First-principles data

## formation of cyclo[CH2CH2CH2CH2CHCH]* and H* from cyclo[CH2CH2CH2CH2CH2CH]* on the Ir(211) facet
harmonic transition-state theory on RPBE//rev-vdW-DF2 results
log10 of the forward rate constant in s⁻¹ (200 °C): 8.8
log10 of the forward rate constant in s⁻¹ (300 °C): 9.6
log10 of the forward rate constant in s⁻¹ (400 °C): 10.1
log10 of the backward rate constant in s⁻¹ (300 °C, per site at unit coverages): 3.8

## surface step N2H4* + F* → NH2NH* + HF* on an Mo(110) slab carrying 7.1 preadsorbed F atoms per nm², surface cell area 1.12 nm²
harmonic transition-state theory on RPBE//rev-vdW-DF2 results
remark: the layer rearranges into a higher form than its reference, and a lower one may exist
log10 of the forward rate constant in s⁻¹ (200 °C, per site at unit coverages): 4.7
log10 of the forward rate constant in s⁻¹ (300 °C, per site at unit coverages): 6.1
log10 of the forward rate constant in s⁻¹ (400 °C, per site at unit coverages): 7.1

## cubic indium arsenide (F-43m), Sn atom occupying an As lattice site (SnAs)
r2SCAN+rVV10 with HSE06 band edges results
remark: a charge may not be stable; this method missed its lab check
lowest stable charge: -1 e

## atomic H adsorbed on bare tetragonal W2N(001), of the β-Mo2N type, 0.68 adsorbates per nm²
r2SCAN+rVV10 results
remark: the surface is metastable, as it has a lower form
net Bader charge on the adsorbate: -0.43 e
work function change on adsorption: 0.14 eV
magnitude of the adsorbate's Hirshfeld spin moment: 0.00 μB